## Pt3Au (Pmmm), (110) surface, 6.9 Å film
EAM (force field) results
surface energy: 1.10 J/m2

## hexagonal Sc3RhGa3Si2 (10-10) surface (P-62m), thickness t = 22.6 Å
DFT-PBEsol results
surface energy: 1.50 J/m2

## Ti5Ga3 (I4/mcm), (101) surface, 4.4 Å film
DFT-HSE06 results
remark: doubtful: it includes the strain energy of another functional's geometry
surface energy: 1.80 J/m2

## tetragonal ZrAu (101) surface (P4/mmm), thickness t = 9.8 Å
DFT-PBEsol results
surface energy: 1.60 J/m2

## tetragonal La3Zn2Al (110) surface (P4/mmm), thickness t = 7.8 Å
optB88-vdW results
remark: doubtful: it includes the strain energy of another functional's geometry
surface energy: 0.91 J/m2

## Sc3Zn2Ga (P-3m1), (11-20) surface, 7.0 Å film
DFT-PBEsol results
surface energy: 1.44 J/m2

## orthorhombic Hf3Mo2Pd (010) surface (Cmmm), thickness t = 20.6 Å
DFT-r2SCAN results
surface energy: 2.63 J/m2

## tetragonal BaSr3Sb2O (100) surface (I4mm), thickness t = 5.0 Å
BLYP+D3 results
remark: doubtful: it includes the strain energy of another functional's geometry
surface energy: 0.77 J/m2

## tetragonal MnFe2Al3 (101) surface (P4/mmm), thickness t = 5.4 Å
PBEsol+SOC results
surface energy: 2.46 J/m2

## IrBi2 (C2/m), (001) surface, 11.4 Å film
DFT-PBEsol results
surface energy: 0.63 J/m2

## orthorhombic NiSn2 (010) surface (Pnma), thickness t = 6.0 Å
DFT (LDA) results
remark: doubtful: it includes the strain energy of another functional's geometry
surface energy: 0.87 J/m2

## Pt2NiCuAl6 (P3m1), (11-20) surface, 8.3 Å film
MACE-MPA-0 (machine-learned potential) results
surface energy: 1.28 J/m2

## La6RuTe5 (C2/m), (010) surface, 13.4 Å film
SCAN+rVV10 results
remark: doubtful: it includes the strain energy of another functional's geometry
surface energy: 0.67 J/m2

## cubic Zr2MoRh (110) surface (Fm-3m), thickness t = 6.9 Å
DFT-r2SCAN results
surface energy: 2.23 J/m2

## Ta4Nb3 (R-3m), (0001) surface, 6.6 Å film
DFT-HSE06 results
remark: doubtful: it includes the strain energy of another functional's geometry
surface energy: 2.90 J/m2

## Ca3Zn2Ge4 (C2/m), (010) surface, 4.2 Å film
DFT-HSE06 results
remark: doubtful: it includes the strain energy of another functional's geometry
surface energy: 0.90 J/m2

## PaO2 (Fm-3m), (110) surface, 9.5 Å film
HISS results
remark: doubtful: it includes the strain energy of another functional's geometry
surface energy: 1.44 J/m2

## tetragonal FePdNi (100) surface (I4mm), thickness t = 5.2 Å
EAM (force field) results
surface energy: 1.75 J/m2

## tetragonal Ti4Ru5Al (101) surface (P4/mmm), thickness t = 11.9 Å
vdW-DF3-opt1 results
remark: doubtful: it includes the strain energy of another functional's geometry
surface energy: 3.22 J/m2

## tetragonal Sc5Co4Cu (101) surface (P4/mmm), thickness t = 12.0 Å
DFT (LDA) results
remark: doubtful: it includes the strain energy of another functional's geometry
surface energy: 2.32 J/m2

## rhombohedral SrHfP2 (11-20) surface (R3m), thickness t = 11.5 Å
r2SCAN+SOC results
remark: doubtful: it includes the strain energy of another functional's geometry
surface energy: 0.97 J/m2

## monoclinic lithium monophosphide (010) surface (P2_1/c), thickness t = 12.3 Å
DFT-HSE06 results
remark: doubtful: it includes the strain energy of another functional's geometry
surface energy: 0.85 J/m2

## CaVGe3 (P63/mmc), (11-20) surface, 9.2 Å film
SevenNet-0 (machine-learned potential) results
surface energy: 1.02 J/m2

## tetragonal Y3Pd2Al (110) surface (P4/mmm), thickness t = 9.8 Å
WC results
remark: doubtful: it includes the strain energy of another functional's geometry
surface energy: 1.26 J/m2

## Au4Ag7Sb (C2/m), (110) surface, 11.2 Å film
PET-OMAD-S (machine-learned potential) results
surface energy: 1.08 J/m2

## Hf2Zn (I4/mmm), (100) surface, 8.0 Å film
PET-OMat-S (machine-learned potential) results
surface energy: 1.82 J/m2

## tetragonal IrCo2Pt (100) surface (P4/nmm), thickness t = 3.7 Å
DFT-r2SCAN results
remark: doubtful: it includes the strain energy of another functional's geometry
surface energy: 2.25 J/m2

## orthorhombic La2Au4Ag3 (001) surface (Fmmm), thickness t = 21.7 Å
HSE12 results
remark: doubtful: it includes the strain energy of another functional's geometry
surface energy: 0.84 J/m2

## monoclinic Pb3Sn3SeTe5 (110) surface (P2/m), thickness t = 3.9 Å
DFT (LDA) results
remark: doubtful: it includes the strain energy of another functional's geometry
surface energy: 0.57 J/m2

## tetragonal V8Au (110) surface (I4/mmm), thickness t = 18.8 Å
DFT-r2SCAN results
surface energy: 3.22 J/m2

## Zr3Rh2AuAl3 (P-62m), (10-10) surface, 18.8 Å film
r2SCAN+SOC results
remark: doubtful: it includes the strain energy of another functional's geometry
surface energy: 2.14 J/m2

## hexagonal ZrNiAl (10-10) surface (P-62m), thickness t = 5.9 Å
PET-OMat-S (machine-learned potential) results
surface energy: 1.95 J/m2